PBEsol run on CsHF in C2/m, at 4.5 GPa finished: static εr = 6.0
PBEsol run on NaYIn₂Cl₆ in R3 finished: static εr = 14.9
PBEsol run on CsRb₃HFBr₂ in Pm finished: static εr = 7.9
PBEsol run on CdN₆ in C2, -1.2% uniaxial strain along [100] finished: static εr = 8.2
r²SCAN+D3(BJ)-ATM run on beta-bismuth orthoarsenate finished: static εr = 31.2
r²SCAN+D3(BJ) run on BeZn₃Te₄ in P4̄m2 finished: static εr = 9.8
PBEsol run on chalcopyrite silver aluminium diselenide, +2% uniaxial strain along [100], other dimensions held (remark: doubtful) finished: static εr = 9.8
r2SCAN run on BaCu₂GeS₄ in P3₁21, +0.8% biaxial strain in the (0001) plane finished: static εr = 10.5
r2SCAN run on Mg3Te2S in Cc, at 1 GPa finished: static εr = 7.1
PBEsol run on Ag3VS2Se2 in Cmm2 (remark: doubtful) finished: static εr = 7.2
r2SCAN run on Cs₂PtCl₂Br₂ in Pmm2, -3% biaxial strain in the (001) plane finished: static εr = 4.6
r2SCAN run on Na2TlInF6 in R3 finished: static εr = 7.8